First-principles data

When Ca3OTe2 [C2/c, No. 15] is calculated with r2SCAN+rVV10 shifted to the HSE06 gap, the zero-frequency electronic refractive index is 2.29, the clamped-ion dielectric permittivity ε(∞) is 5.25, the refractive index at 589 nm is 2.43, the birefringence in the long-wavelength limit is 0.052, the birefringence value (Δn) at λ = 589 nm is 0.068 and the constringence is 13. When ScMn2Pd9 [P4/mmm, No. 123] is calculated with DFT (r2SCAN), the largest local spin moment inside an integration sphere is 4.18 Bohr magnetons. We ran DFT (r2SCAN) on LaPtCuGa2 [P4/nmm, No. 129] and found that its bare conduction-electron plasma energy Ep is 4.18 eV, its lowest unscreened intraband plasma energy over electric-field directions is 3.71 eV, its lowest plasmon energy ħω_pl is 13.14 eV, its localised surface plasmon Q factor (−ε1/ε2) for 633 nm light is 0.37, its αs (opaque sample) is 39 % and its T_lum (film thickness 10 nm) is 29 %. We ran r2SCAN+rVV10 on C12H8CuN4S2 [C2/c, No. 15] and found that its occupation n_3d per Cu atom is 9.2, its occupied Cu 3d band center relative to the valence band maximum is -2.65 eV, its occupation n_2p per C atom is 2.6, its occupied C 2p band center relative to the valence band maximum is -5.15 eV, its occupation n_2p per N atom is 3.7 and its occupied N 2p band center relative to the valence band maximum is -4.44 eV. We ran DFT (r2SCAN) on Mg8Ir2Zn [C2/m, No. 12] and found that its heat of formation is -0.24 eV/atom. We ran DFT (r2SCAN) on SrPbCdO2Br2 [Cm, No. 8] and found that its average Bader volume of Sr is 18.7 Å^3, its average Bader volume of Pb is 25.1 Å^3, its average Bader volume of Cd is 17.1 Å^3, its average Bader volume of O is 15.2 Å^3 and its average Bader volume of Br is 35.7 Å^3. When ScP2S6 [R3] is calculated with r2SCAN+rVV10, the interband contribution to ε2 at 0.5 eV is 8.3, the interband contribution to ε2 at 0.75 eV is 9.4, the interband contribution to ε2 at 1 eV is 5.0, the interband contribution to ε2 at 1.25 eV is 2.2, the interband contribution to ε2 at 1.5 eV is 1.6 and the interband contribution to ε2 at 2 eV is 0.63. When Li2Ti3O7 [P21/m] is calculated with DFT (r2SCAN), the elastic stiffness constant C11 is 113 GPa, the elastic stiffness constant C12 is 86.9 GPa, the elastic stiffness constant C13 is 45.4 GPa, the elastic stiffness constant C22 is 271 GPa, the elastic stiffness constant C23 is 94.4 GPa and the elastic stiffness constant C33 is 207 GPa. When Ca2MgZn6 [P-3m1] is calculated with DFT (r2SCAN), the heat of formation is -0.20 eV/atom. When Na2SrGdF8 [I-4m2, No. 119] is calculated with DFT (r2SCAN), the μ_Gd is 6.72 Bohr magnetons and the μ_F is -0.11 Bohr magnetons. When BiTiNbO6 [P-31c] is calculated with r2SCAN shifted to the HSE06 gap+SOC, the refractive index at 589 nm (E ⊥ c) is 2.57 and the index of refraction for c-polarized light (589 nm) is 2.54. When Cs2AgCuBr4Cl2 [I4/mmm, No. 139] is calculated with r2SCAN+U+rVV10, the αs (opaque sample) is 68 %, the T_lum (film thickness 10 nm) is 76 %, the spectral width of the indefinite-permittivity range is 0.60 eV and the mean ε2 over 800–2500 nm (interband only, no Drude term) is 12. When Na2Ba4W2O11 [Amm2, No. 38] is calculated with DFT (r2SCAN), the minimum W–O interatomic distance is 1.80 angstrom, the minimum Na–O interatomic distance is 2.21 angstrom and the minimum Ba–O interatomic distance is 2.67 angstrom. When SrMg6Ga4 [P-6m2, No. 187] is calculated with DFT (r2SCAN), the bulk elastic modulus is 47 GPa. We ran DFT (r2SCAN) on Hf10NiSnSb4 [I422, No. 97] and found that its interband contribution to ε2 at 3 eV is 11 and its interband contribution to ε2 at 5 eV is 11. We ran r2SCAN+rVV10 on BaPd2Bi2 [P2_1/m, No. 11] and found that its occupation n_6p per Bi atom is 3.6 and its occupied Bi 6p band centre relative to EF is -2.87 eV. When TaRh3Zn2 [Cmmm, No. 65] is calculated with DFT (r2SCAN), the volume per atom is 14.2 Å³/atom. When Y2Fe3Rh2B4 [Fmmm, No. 69] is calculated with DFT (r2SCAN), the Y 4d partial density of states at the Fermi level per eV per Y atom is 0.15, the Fe 3d partial density of states at the Fermi level per eV per Fe atom is 0.30, the Rh 4d partial density of states at the Fermi level per eV per Rh atom is 0.067 and the B 2p partial density of states at the Fermi level per eV per B atom is 0.047. When Li3CuNp2S6 [C2/m, No. 12] is calculated with DFT (r2SCAN), the E(VB) − E(VB−1) in the spin channel of the valence-band maximum is 0.05 eV. When Ba3MgAg3 [C2/m, No. 12] is calculated with DFT (r2SCAN), the average Bader volume of Ba is 34.1 Å^3, the average Bader volume of Mg is 15.3 Å^3 and the average Bader volume of Ag is 41.0 Å^3. We ran r2SCAN+rVV10 on Ba2PtSi [R3m, No. 160] and found that its shear modulus G is 6.5 GPa, its modulus of elasticity is 17.6 GPa, its Poisson ratio (ν) is 0.34, its density ρ is 5.69 g/cc, its bulk modulus under hydrostatic loading is 17.4 GPa and its universal anisotropy index A^U is 16. When Li2CeFeH8 [P2/m, No. 10] is calculated with DFT (r2SCAN), the principal EFG component Vzz at the Li site is -0.07 ×10²¹ V/m², the asymmetry parameter η of the Li EFG tensor is 0.98, the Li quadrupolar coupling constant CQ (absolute value) is 0.068 MHz, the Li NQR frequency ν_NQR (highest line) is 0.039 MHz, the principal EFG component Vzz at the Fe site is 11.1 ×10²¹ V/m² and the asymmetry parameter η of the Fe EFG tensor is 0.02. We ran DFT (r2SCAN) on CaCoZn2Ga [P4/mmm, No. 123] and found that its heat of formation is -0.17 eV/atom. When TiNi2Ir [P4/mmm, No. 123] is calculated with DFT (r2SCAN), the resistivity × MFP, worst axis is 16.8 ×10⁻¹⁶ Ω m² and the current spin polarisation P is -13 %. We ran DFT (r2SCAN) on La2Au7Al12 [P-3] and found that its occupation n_5d per La atom is 2.2, its occupied La 5d band centre relative to EF is -2.71 eV, its occupation n_4f per La atom is 0.2, its occupied La 4f band centre relative to EF is -1.89 eV, its occupation n_5d per Au atom is 9.5 and its occupied Au 5d band centre relative to EF is -6.03 eV. When Rb3PbF7 [Cm] is calculated with DFT (r2SCAN), the valence-band hole effective mass at an angle of 4° to the reciprocal axis c* is 10 m₀ and the hole effective mass along [010] is 20 m₀. When Nd3Fe5O12 garnet is calculated with DFT (r2SCAN), the TC (4f magnetic moments excluded) is 592 K, the mean-field transition temperature TMF without 4f moments is 935 K, the Curie-Weiss temperature ΘCW (4f moments not included) is -1030 K, the magnon bandwidth is 145 meV, the magnon stiffness constant D is 887 meV Å² and the exchange stiffness constant Aex is 7.0 pJ/m. We ran DFT (r2SCAN) on La4Pt [I4/m, No. 87] and found that its average Bader volume of La is 33.1 Å^3 and its average Bader volume of Pt is 34.0 Å^3. When LiGaW2O8 [P2/c] is calculated with DFT (r2SCAN), the bulk elastic modulus is 111 GPa. We ran DFT (r2SCAN) on NbP3O9 [Cc, No. 9] and found that its energy above the ground-state hull is 76 meV atom⁻¹, its atomisation energy per atom is 5.55 eV/atom and its density ρ is 3.10 g/cc. When FePdIrO6 [P-31c] is calculated with r2SCAN+U, the volume per atom is 10.4 Å³/atom. We ran r2SCAN+rVV10 on C4H2BrIN2 [Pnma] and found that its occupation n_2p per C atom is 2.5, its occupied C 2p band center relative to the valence band maximum is -5.57 eV, its occupation n_1s per H atom is 0.7, its occupied H 1s band center relative to the valence band maximum is -6.58 eV, its occupation n_2p per N atom is 3.6 and its occupied N 2p band center relative to the valence band maximum is -4.08 eV.